{"compound": "Si0.5Ge0.5(100), with OH on each dimer's Si and H on its Ge, on alternate sides of the row", "system": "reaction O-H* + Hf(NMe2)4 → O-Hf(NMe2)3* + HNMe2 (first ligand exchange), 1.22 nm² cell", "method": "ωB97M-V//r2SCAN+rVV10", "remark": "not checked against measurements; one random arrangement of the alloy", "E_rxn (separated products vs. separated reactants) [eV]": -1.59, "pre-desorption reaction energy, from separated reactants to adsorbed products [eV]": -2.59, "desorption energy of the gaseous product [eV]": 1.01}
{"compound": "shorted metal-ferroelectric-metal structure of Pca2_1 Hf0.5Zr0.5O2(111) with Ru(0001) as top and bottom electrodes", "system": "6 cation planes thick, ordered alloy, hcp Ru strained to fit the film, abrupt single-domain model, polarization counted from cubic fluorite, with 1/2 O removed for each outermost cation at its top interface, polarized away from the top interface, at the interface that the polarization points away from", "method": "r2SCAN+rVV10", "remark": "not checked against measurements", "height of the first electrode layer above the film's outermost cations [Å]": 2.58, "buckling of the first electrode layer [Å]": 0.17, "areal Bader charge density of the nearer half of the electrode [e/nm²]": -2.28, "average Bader charge of the film's outermost O atoms [e]": -1.27, "largest outward offset of the film's O from its terminal cation layer [Å]": 0.54}